{"compound": "Co3NiSi8 (cobalt nickel silicide)", "space_group": "Cmmm", "system": "biaxially strained by +1% in the (001) plane, cell otherwise fixed", "method": "DFT (LDA)", "mean nearest-neighbour (NN) spacing [Å]": 2.299, "shortest Co–neighbor distance in the first coordination shell [Å]": 2.296, "distance from cobalt to the furthest atom in its first coordination sphere [Å]": 2.316}
{"compound": "ordered W0.5Mo0.5N", "space_group": "P-3m1", "system": "-4.5% [1-100] uniaxial strain, lateral dimensions fixed", "method": "DFT-PBE", "mean nearest-neighbour (NN) spacing [Å]": 2.155, "shortest Mo–neighbor distance in the first coordination shell [Å]": 2.159, "distance from molybdenum to the furthest atom in its first coordination sphere [Å]": 2.166}